DFT results

Q: What does HSE06 hybrid DFT give for KMo2Cl5F2 in C2?
A: The computed E_gap is 3.7 eV.